Task: estimate the hybrid DFT (HSE06) result for He migration by the interstitial mechanism in 3C-SiC (space group F-43m) (path: the lowest for long-range travel, charge 0) (remark: not checked against measurements).
Answer: lowest principal value of the saddle's elastic dipole less the ground state's orientation average (positive if it expands the crystal) -6.0 eV, middle principal value of the saddle's elastic dipole less the ground state's orientation average (positive if it expands the crystal) 6.9 eV and highest principal value of the saddle's elastic dipole less the ground state's orientation average (positive if it expands the crystal) 6.9 eV

Q: What does rev-vdW-DF2 on r2SCAN+rVV10 geometries give for the reaction Si-H + HF → Si-F + H2 of one molecule with one Si-H bond in a-SiCN:H (39 at.% H, Si36N22C28H54) (on average for 3 bonds taken as representative) (remark: the same calculation in r2SCAN+rVV10 missed its lab check on reaction energies; the glass is a bond-switching model)?
A: The reaction energy (from the free gas and the empty glass, with the by-product removed to the gas, negative if favourable) is -1.41 eV.

Q: What does HSE06 on r2SCAN geometries give for an O atom (bonded to 1 In and 2 Ga; 2.20 Å from the defect) at an O vacancy (charge 0; the missing O was bonded to 2 In and 1 Ga; nearest metals In at 1.7 Å, In at 1.8 Å, Ga at 2.4 Å, Ga at 3.5 Å and In at 3.7 Å) in a-InGaZnO4 cooled at a rate of 270 × 10¹² K/s (remark: such values missed their lab check; a learned potential made the glass; includes a lasting rearrangement of the glass)?
A: The quadrupole coupling C_Q of ¹⁷O is 5.54 MHz.

Task: estimate the harmonic transition-state theory on optB88-vdW//rev-vdW-DF2 result for the reaction SiCl* → Cl* + Si* on Ni/Si-terminated NiSi(010) (axes b < a < c) (remark: the same calculation in rev-vdW-DF2 missed its lab check on barriers; the saddle is mainly another motion than the bond's breaking).
Answer: log10 of the forward rate constant in s⁻¹ (200 °C) 7.3, log10 of the forward rate constant in s⁻¹ (300 °C) 8.2, log10 of the forward rate constant in s⁻¹ (400 °C) 8.8 and log10 of the backward rate constant in s⁻¹ (300 °C, per site at unit coverages) 8.7